Calculated properties

According to transition-state theory on PBE0-D3(BJ), the gas-phase reaction OsCp2 + NH3 → OsCp(NH2) + CpH (remark: not checked against measurements; the saddle lies below the separated products; the barrier from the reactants' complex may be much higher) has a log10 of the reaction frequency per molecule (s⁻¹) in 100 Pa of co-reactant at 200 °C of -22.2, a log10 of the reaction frequency per molecule (s⁻¹) in 100 Pa of co-reactant at 300 °C of -16.5 and a log10 of the reaction frequency per molecule (s⁻¹) in 100 Pa of co-reactant at 400 °C of -12.5. At the transition-state theory on r2SCAN-D4//PBE0-D3(BJ) level, the gas-phase reaction Ti(C5Me5)(OMe)3 + NH3 → Ti(NH2)(OMe)3 + C5Me5H (remark: not checked against measurements; the barrier from the reactants' complex may be much higher) shows a log10 of the reaction frequency per molecule (s⁻¹) in 100 Pa of co-reactant at 200 °C of -12.0, a log10 of the reaction frequency per molecule (s⁻¹) in 100 Pa of co-reactant at 300 °C of -9.5 and a log10 of the reaction frequency per molecule (s⁻¹) in 100 Pa of co-reactant at 400 °C of -7.7. At the transition-state theory on ωB97M-V//PBE0-D3(BJ) level, the gas-phase reaction Rh(EtCp)(chd) + H2 → RhH(chd) + EtCpH (chd: 1,3-cyclohexadiene) (remark: not checked against measurements; the saddle lies below the separated products; oxidative addition wasn't searched) shows a log10 of the reaction frequency per molecule (s⁻¹) in 100 Pa of co-reactant at 200 °C of -17.1, a log10 of the reaction frequency per molecule (s⁻¹) in 100 Pa of co-reactant at 300 °C of -13.4 and a log10 of the reaction frequency per molecule (s⁻¹) in 100 Pa of co-reactant at 400 °C of -10.8. According to transition-state theory on r2SCAN-D4//PBE0-D3(BJ), the gas-phase reaction SiH2(NMe2)2 + H2O → SiH2(NMe2)(OH) + HNMe2 (remark: not checked against measurements; the barrier from the reactants' complex may be much higher) has a log10 of the reaction frequency per molecule (s⁻¹) in 100 Pa of co-reactant at 200 °C of -3.9, a log10 of the reaction frequency per molecule (s⁻¹) in 100 Pa of co-reactant at 300 °C of -2.9 and a log10 of the reaction frequency per molecule (s⁻¹) in 100 Pa of co-reactant at 400 °C of -2.1. At the transition-state theory on PBE0-D3(BJ) level, the gas-phase reaction BF3 + NH3 → BF2(NH2) + HF (remark: not checked against measurements; the barrier from the reactants' complex may be much higher) shows a log10 of the reaction frequency per molecule (s⁻¹) in 100 Pa of co-reactant at 200 °C of -3.2, a log10 of the reaction frequency per molecule (s⁻¹) in 100 Pa of co-reactant at 300 °C of -2.1 and a log10 of the reaction frequency per molecule (s⁻¹) in 100 Pa of co-reactant at 400 °C of -1.3. At the transition-state theory on ωB97M(2)//PBE0-D3(BJ) level, the gas-phase reaction TiCp2Me2 + H2 → TiCpHMe2 + CpH (remark: not checked against measurements) shows a log10 of the reaction frequency per molecule (s⁻¹) in 100 Pa of co-reactant at 200 °C of -20.8, a log10 of the reaction frequency per molecule (s⁻¹) in 100 Pa of co-reactant at 300 °C of -16.3 and a log10 of the reaction frequency per molecule (s⁻¹) in 100 Pa of co-reactant at 400 °C of -13.1. At the transition-state theory on r2SCAN-D4//PBE0-D3(BJ) level, the gas-phase reaction Al(NMe2)3 + H2S → Al(NMe2)2(SH) + HNMe2 (remark: not checked against measurements; the reactants first form a complex; the barrier from the reactants' complex may be much higher) shows a log10 of the reaction frequency per molecule (s⁻¹) in 100 Pa of co-reactant at 200 °C of 5.2, a log10 of the reaction frequency per molecule (s⁻¹) in 100 Pa of co-reactant at 300 °C of 4.7 and a log10 of the reaction frequency per molecule (s⁻¹) in 100 Pa of co-reactant at 400 °C of 4.4. According to transition-state theory on ωB97M-V//PBE0-D3(BJ), the gas-phase reaction GaMe2Cl + HF → GaMe2F + HCl (remark: not checked against measurements; the saddle lies below the separated products; the reactants first form a complex; the barrier from the reactants' complex may be much higher) has a log10 of the reaction frequency per molecule (s⁻¹) in 100 Pa of co-reactant at 200 °C of 3.2, a log10 of the reaction frequency per molecule (s⁻¹) in 100 Pa of co-reactant at 300 °C of 3.1 and a log10 of the reaction frequency per molecule (s⁻¹) in 100 Pa of co-reactant at 400 °C of 3.1. According to transition-state theory on ωB97M-V//PBE0-D3(BJ), the gas-phase reaction ZnF2 + NH3 → ZnF(NH2) + HF (remark: not checked against measurements; the saddle lies below the separated products; the reactants first form a complex; the barrier from the reactants' complex may be much higher) has a log10 of the reaction frequency per molecule (s⁻¹) in 100 Pa of co-reactant at 200 °C of 3.4, a log10 of the reaction frequency per molecule (s⁻¹) in 100 Pa of co-reactant at 300 °C of 4.1 and a log10 of the reaction frequency per molecule (s⁻¹) in 100 Pa of co-reactant at 400 °C of 4.1. According to transition-state theory on ωB97M-V//PBE0-D3(BJ), the gas-phase reaction TiMe4 + H2O → TiMe3(OH) + CH4 (remark: not checked against measurements; the barrier from the reactants' complex may be much higher) has a log10 of the reaction frequency per molecule (s⁻¹) in 100 Pa of co-reactant at 200 °C of 0.7, a log10 of the reaction frequency per molecule (s⁻¹) in 100 Pa of co-reactant at 300 °C of 1.1 and a log10 of the reaction frequency per molecule (s⁻¹) in 100 Pa of co-reactant at 400 °C of 1.4. At the transition-state theory on CCSD(T)//PBE0-D3(BJ) level, the gas-phase reaction PH2(tBu) + HF → PH2F + isobutane (remark: not checked against measurements; the barrier from the reactants' complex may be much higher) shows a log10 of the reaction frequency per molecule (s⁻¹) in 100 Pa of co-reactant at 200 °C of -27.2, a log10 of the reaction frequency per molecule (s⁻¹) in 100 Pa of co-reactant at 300 °C of -21.9 and a log10 of the reaction frequency per molecule (s⁻¹) in 100 Pa of co-reactant at 400 °C of -18.2. According to transition-state theory on PBE0-D3(BJ), the gas-phase reaction Ti(OtBu)4 + H2O → Ti(OH)(OtBu)3 + tBuOH (remark: not checked against measurements; the barrier from the reactants' complex may be much higher) has a log10 of the reaction frequency per molecule (s⁻¹) in 100 Pa of co-reactant at 200 °C of -1.6, a log10 of the reaction frequency per molecule (s⁻¹) in 100 Pa of co-reactant at 300 °C of -1.1 and a log10 of the reaction frequency per molecule (s⁻¹) in 100 Pa of co-reactant at 400 °C of -0.7. According to transition-state theory on PBE0-D3(BJ), the gas-phase reaction ScEt3 + NH3 → ScEt2(NH2) + C2H6 (remark: not checked against measurements; the reactants first form a complex; the barrier from the reactants' complex may be much higher) has a log10 of the reaction frequency per molecule (s⁻¹) in 100 Pa of co-reactant at 300 °C of 6.9 and a log10 of the reaction frequency per molecule (s⁻¹) in 100 Pa of co-reactant at 400 °C of 6.3. At the transition-state theory on CCSD(T)//PBE0-D3(BJ) level, the gas-phase reaction TiCp2Me2 + NH3 → TiCpMe2(NH2) + CpH (remark: not checked against measurements; the barrier from the reactants' complex may be much higher) shows a log10 of the reaction frequency per molecule (s⁻¹) in 100 Pa of co-reactant at 200 °C of -14.1, a log10 of the reaction frequency per molecule (s⁻¹) in 100 Pa of co-reactant at 300 °C of -11.1 and a log10 of the reaction frequency per molecule (s⁻¹) in 100 Pa of co-reactant at 400 °C of -8.9. At the transition-state theory on ωB97M(2)//PBE0-D3(BJ) level, the gas-phase reaction VOCl3 + NH3 → VOCl2(NH2) + HCl (remark: not checked against measurements; the barrier from the reactants' complex may be much higher) shows a log10 of the reaction frequency per molecule (s⁻¹) in 100 Pa of co-reactant at 200 °C of -6.4, a log10 of the reaction frequency per molecule (s⁻¹) in 100 Pa of co-reactant at 300 °C of -4.8 and a log10 of the reaction frequency per molecule (s⁻¹) in 100 Pa of co-reactant at 400 °C of -3.6. According to transition-state theory on r2SCAN-D4//PBE0-D3(BJ), the gas-phase reaction SnMe(NMe2)3 + H2O → SnMe(NMe2)2(OH) + HNMe2 (remark: not checked against measurements; the barrier from the reactants' complex may be much higher) has a log10 of the reaction frequency per molecule (s⁻¹) in 100 Pa of co-reactant at 200 °C of 3.4, a log10 of the reaction frequency per molecule (s⁻¹) in 100 Pa of co-reactant at 300 °C of 3.2 and a log10 of the reaction frequency per molecule (s⁻¹) in 100 Pa of co-reactant at 400 °C of 3.1. At the transition-state theory on ωB97M-V//PBE0-D3(BJ) level, the gas-phase reaction Hf(NMe2)4 + H2O → Hf(NMe2)3(OH) + HNMe2 (remark: not checked against measurements; the reactants first form a complex; the barrier from the reactants' complex may be much higher) shows a log10 of the reaction frequency per molecule (s⁻¹) in 100 Pa of co-reactant at 200 °C of 4.4, a log10 of the reaction frequency per molecule (s⁻¹) in 100 Pa of co-reactant at 300 °C of 4.0 and a log10 of the reaction frequency per molecule (s⁻¹) in 100 Pa of co-reactant at 400 °C of 3.7. According to transition-state theory on PBE0-D3(BJ), the gas-phase reaction SiMe3(NMe2) + H2O → SiMe3(OH) + HNMe2 (remark: not checked against measurements; the barrier from the reactants' complex may be much higher) has a log10 of the reaction frequency per molecule (s⁻¹) in 100 Pa of co-reactant at 200 °C of -6.9, a log10 of the reaction frequency per molecule (s⁻¹) in 100 Pa of co-reactant at 300 °C of -5.3 and a log10 of the reaction frequency per molecule (s⁻¹) in 100 Pa of co-reactant at 400 °C of -4.3. At the transition-state theory on ωB97M(2)//PBE0-D3(BJ) level, the gas-phase reaction Ga(OtBu)3 + NH3 → Ga(NH2)(OtBu)2 + tBuOH (remark: not checked against measurements; the saddle lies below the separated products; the reactants first form a complex; the barrier from the reactants' complex may be much higher) shows a log10 of the reaction frequency per molecule (s⁻¹) in 100 Pa of co-reactant at 200 °C of 4.1, a log10 of the reaction frequency per molecule (s⁻¹) in 100 Pa of co-reactant at 300 °C of 3.8 and a log10 of the reaction frequency per molecule (s⁻¹) in 100 Pa of co-reactant at 400 °C of 3.6. At the transition-state theory on PBE0-D3(BJ) level, the gas-phase reaction NbMe5 + H2O → NbMe4(OH) + CH4 (remark: not checked against measurements; the barrier from the reactants' complex may be much higher) shows a log10 of the reaction frequency per molecule (s⁻¹) in 100 Pa of co-reactant at 200 °C of 0.0, a log10 of the reaction frequency per molecule (s⁻¹) in 100 Pa of co-reactant at 300 °C of 0.4 and a log10 of the reaction frequency per molecule (s⁻¹) in 100 Pa of co-reactant at 400 °C of 0.7. At the transition-state theory on CCSD(T)//PBE0-D3(BJ) level, the gas-phase reaction Pt(MeCp)Me3 + SiH4 → Pt(MeCp)HMe2 + SiH3Me (remark: not checked against measurements; oxidative addition wasn't searched) shows a log10 of the reaction frequency per molecule (s⁻¹) in 100 Pa of co-reactant at 200 °C of -17.5, a log10 of the reaction frequency per molecule (s⁻¹) in 100 Pa of co-reactant at 300 °C of -14.1 and a log10 of the reaction frequency per molecule (s⁻¹) in 100 Pa of co-reactant at 400 °C of -11.7. According to transition-state theory on CCSD(T)//PBE0-D3(BJ), the gas-phase reaction SiH2Me2 + NH3 → SiH2Me(NH2) + CH4 (remark: not checked against measurements; the barrier from the reactants' complex may be much higher) has a log10 of the reaction frequency per molecule (s⁻¹) in 100 Pa of co-reactant at 200 °C of -20.6, a log10 of the reaction frequency per molecule (s⁻¹) in 100 Pa of co-reactant at 300 °C of -16.4 and a log10 of the reaction frequency per molecule (s⁻¹) in 100 Pa of co-reactant at 400 °C of -13.5. According to transition-state theory on PBE0-D3(BJ), the gas-phase reaction Ti(OMe)4 + HF → TiF(OMe)3 + MeOH (remark: not checked against measurements; the reactants first form a complex; the barrier from the reactants' complex may be much higher) has a log10 of the reaction frequency per molecule (s⁻¹) in 100 Pa of co-reactant at 200 °C of 5.1, a log10 of the reaction frequency per molecule (s⁻¹) in 100 Pa of co-reactant at 300 °C of 4.7 and a log10 of the reaction frequency per molecule (s⁻¹) in 100 Pa of co-reactant at 400 °C of 4.5. According to transition-state theory on CCSD(T)//PBE0-D3(BJ), the gas-phase reaction Ge(OMe)4 + NH3 → Ge(NH2)(OMe)3 + MeOH (remark: not checked against measurements; the barrier from the reactants' complex may be much higher) has a log10 of the reaction frequency per molecule (s⁻¹) in 100 Pa of co-reactant at 200 °C of -6.6, a log10 of the reaction frequency per molecule (s⁻¹) in 100 Pa of co-reactant at 300 °C of -5.0 and a log10 of the reaction frequency per molecule (s⁻¹) in 100 Pa of co-reactant at 400 °C of -3.9. At the transition-state theory on PBE0-D3(BJ) level, the gas-phase reaction ZrBr4 + H2O → ZrBr3(OH) + HBr (remark: not checked against measurements; the saddle lies below the separated products; the barrier from the reactants' complex may be much higher) shows a log10 of the reaction frequency per molecule (s⁻¹) in 100 Pa of co-reactant at 200 °C of 1.1, a log10 of the reaction frequency per molecule (s⁻¹) in 100 Pa of co-reactant at 300 °C of 1.6 and a log10 of the reaction frequency per molecule (s⁻¹) in 100 Pa of co-reactant at 400 °C of 1.9. At the transition-state theory on ωB97M(2)//PBE0-D3(BJ) level, the gas-phase reaction AlH3 + HF → AlH2F + H2 (remark: not checked against measurements; the reactants first form a complex; the barrier from the reactants' complex may be much higher) shows a log10 of the reaction frequency per molecule (s⁻¹) in 100 Pa of co-reactant at 300 °C of 6.5 and a log10 of the reaction frequency per molecule (s⁻¹) in 100 Pa of co-reactant at 400 °C of 6.1. According to transition-state theory on CCSD(T)//PBE0-D3(BJ), the gas-phase reaction MoOCl3 + SiH4 → Mo(O)HCl2 + SiH3Cl (remark: not checked against measurements) has a log10 of the reaction frequency per molecule (s⁻¹) in 100 Pa of co-reactant at 200 °C of -3.7, a log10 of the reaction frequency per molecule (s⁻¹) in 100 Pa of co-reactant at 300 °C of -2.6 and a log10 of the reaction frequency per molecule (s⁻¹) in 100 Pa of co-reactant at 400 °C of -1.9. At the transition-state theory on r2SCAN-D4//PBE0-D3(BJ) level, the gas-phase reaction Ru(allyl)2(cod) + H2 → Ru(allyl)H(cod) + propene (cod: 1,5-cyclooctadiene) (remark: not checked against measurements; oxidative addition wasn't searched) shows a log10 of the reaction frequency per molecule (s⁻¹) in 100 Pa of co-reactant at 200 °C of -7.1, a log10 of the reaction frequency per molecule (s⁻¹) in 100 Pa of co-reactant at 300 °C of -5.1 and a log10 of the reaction frequency per molecule (s⁻¹) in 100 Pa of co-reactant at 400 °C of -3.6. At the transition-state theory on ωB97M-V//PBE0-D3(BJ) level, the gas-phase reaction BF3 + H2O → BF2(OH) + HF (remark: not checked against measurements; the barrier from the reactants' complex may be much higher) shows a log10 of the reaction frequency per molecule (s⁻¹) in 100 Pa of co-reactant at 200 °C of -4.2, a log10 of the reaction frequency per molecule (s⁻¹) in 100 Pa of co-reactant at 300 °C of -2.9 and a log10 of the reaction frequency per molecule (s⁻¹) in 100 Pa of co-reactant at 400 °C of -2.0. According to transition-state theory on ωB97M(2)//PBE0-D3(BJ), the gas-phase reaction BiMe3 + NH3 → BiMe2(NH2) + CH4 (remark: not checked against measurements; the barrier from the reactants' complex may be much higher) has a log10 of the reaction frequency per molecule (s⁻¹) in 100 Pa of co-reactant at 200 °C of -17.2, a log10 of the reaction frequency per molecule (s⁻¹) in 100 Pa of co-reactant at 300 °C of -13.6 and a log10 of the reaction frequency per molecule (s⁻¹) in 100 Pa of co-reactant at 400 °C of -11.0. According to transition-state theory on PBE0-D3(BJ), the gas-phase reaction AuMe3(PMe3) + HF → AuMe2F(PMe3) + CH4 (remark: not checked against measurements; the barrier from the reactants' complex may be much higher) has a log10 of the reaction frequency per molecule (s⁻¹) in 100 Pa of co-reactant at 200 °C of -3.7, a log10 of the reaction frequency per molecule (s⁻¹) in 100 Pa of co-reactant at 300 °C of -2.6 and a log10 of the reaction frequency per molecule (s⁻¹) in 100 Pa of co-reactant at 400 °C of -1.8. At the transition-state theory on CCSD(T)//PBE0-D3(BJ) level, the gas-phase reaction Pt(Me-amd)2 + H2O → Pt(OH)(Me-amd) + HMe-amd (Me-amd: N,N'-dimethylacetamidinato) (remark: not checked against measurements; the saddle lies below the separated products; the barrier from the reactants' complex may be much higher) shows a log10 of the reaction frequency per molecule (s⁻¹) in 100 Pa of co-reactant at 200 °C of -7.8, a log10 of the reaction frequency per molecule (s⁻¹) in 100 Pa of co-reactant at 300 °C of -4.8 and a log10 of the reaction frequency per molecule (s⁻¹) in 100 Pa of co-reactant at 400 °C of -3.6.